Simulation summary

one Ta-for-Si substitution 1.4 Å deep in NiSi2(111) with Si termination by r²SCAN+rVV10 on rescaled rev-vdW-DF2 geometries (remark: the same calculation in rev-vdW-DF2 missed its lab check on pure metals) → Ta_Si defect formation energy with chemical potentials from solid Ta and solid Si 1.23 eV, seg. energy (ref. like site at depth 4.6 Å, negative favors this site) 0.22 eV